Simulation summary

[r2SCAN with HSE06 band edges] Dy2O3 (dysprosia) [Ia-3, no. 206], point defect Hf_Dy, Wyckoff position 24d at (0.28, 0, 0.25), chemical potential limit that minimizes the defect formation energy: formation energy in the +1 charge state with the Fermi level at the valence band maximum = -4.46 eV
[r2SCAN with HSE06 band edges] cubic double perovskite barium yttrium tantalate, point defect Mg_Y, growth conditions giving the lowest defect formation energy (remark: The perfect crystal gains by a distortion that a defect or a carrier set off in another calculation, so it is probably unstable at 0 K, and these numbers are for the undistorted form): formation energy in the -1 charge state with the Fermi level at the valence band maximum = 2.00 eV